DFT results

r²SCAN+SOC predicts that neutral V_{Cu} (site 1 of 3) in intermetallic La4Cu3Bi8 (P-4m2) (30-atom host supercell, chemical potentials taken from the elemental phases) (remark: doubtful: it includes the strain energy of another functional's geometry) has a defect formation enthalpy ΔH_f of -0.33 eV.

r²SCAN predicts that the (110) surface of V3PN (Cmcm) (11.7 Å film) has an average nearest-neighbor distance of 2.020 Å, a slab thickness between the outermost nuclei of 10.85 Å and a minimum interatomic distance of 1.870 Å.

r²SCAN predicts that Mg_{Ti} in intermetallic TiCu2 (Fd-3m) (1/8 substitution) has a unit-cell parameter a of 6.874 Å, a mean dopant-site bond length (CN = 16) of 2.899 Å and a ΔV/V (per-atom volumes) of 0.339 %.

HSE predicts that a (110) slab of intermetallic NbPdZn2 (film thickness ~8 Å, plane indexed on the ordered lattice) has a calculated band-gap energy of 0.00 eV.

vdW-DF3-opt1 gives Ga_{Cu} in calcium copper oxide Ca2CuO3 (Immm) (1/5 substitution) a near-Fermi-level density of states (DOS, window half-width ≈ 0.4 eV) of 0.155 states/eV per atom.

PET-MAD-S 1.6 (machine-learned potential) predicts that neutral V_{Pt} (site 4 of 4) in HfPt4Se9Te (P3m1) (45-atom host supercell, chemical potentials taken from the elemental phases) (remark: doubtful: it includes the strain energy of another functional's geometry) has a defect formation enthalpy ΔH_f of 3.95 eV.

GGA-PBEsol gives the manganese telluride Mn5Te6 (R-3) a c33 of 75.56 GPa, a c44 of 42.32 GPa, a maximum phonon frequency at Γ (simulation cell) of 195.0 cm^-1, a maximum local spin moment of 3.418 μ_B, a Voigt-Reuss-Hill Poisson ratio ν_VRH of 0.185 and a polycrystalline longitudinal elastic wave velocity v_l of 3.360 km s⁻¹.

r²SCAN gives the (10-10) surface of La2Zn3Al6 (P-62m) (6.7 Å film) an average nearest-neighbor distance of 2.679 Å, a slab thickness between the outermost nuclei of 5.194 Å and a minimum interatomic distance of 2.550 Å.

GGA-PBEsol gives Pb substituting for In in InSbF6 (C2/m) (1 in 4) (remark: doubtful: it relaxed to a cell whose proportions differ from the given one's by over 8%) a substitution energy E_sub of 1.68 eV.

r²SCAN gives LaRu2GeP (I4mm) a near-Fermi-level density of states (DOS, window half-width ≈ 0.4 eV) of 0.394 states/eV per atom.

MACE-MPA-0 (machine-learned potential) predicts that Mn_{Ru} in intermetallic RuNi7 (Fm-3m) (1/4 substitution) has a substitution energy E_sub of -1.00 eV.

HSE predicts that the (110) surface of La4SbSe2S (Imma) (15.2 Å film) (remark: doubtful) has a near-Fermi-level density of states (DOS, window half-width ≈ 0.2 eV) of 0.388 states/eV per atom.

HSE gives Si_{Ga} (site 2 of 2) in Ga2Al3BAs6 (Pm) (1/4 substitution) (remark: doubtful: it includes the strain energy of another functional's geometry) a substitution energy E_sub of 1.73 eV.

PET-OMat-S (machine-learned potential) gives VIrGa (P-62m) a G_H of 81.74 GPa, a Hill-averaged Young's modulus of 215.9 GPa, a c11 of 343.2 GPa, a c12 of 189.6 GPa, a c13 of 100.3 GPa and a c33 of 349.9 GPa.

r²SCAN gives a neutral Te vacancy in Y8CTe3S3 (R-3m) (30-atom cell, from the pure elements) a defect formation enthalpy ΔH_f of 3.73 eV.

r²SCAN+rVV10 predicts that the magnesium manganese bromide Mg2MnBr6 (P-31m) has a magnetic moment of 0.56 μB/atom.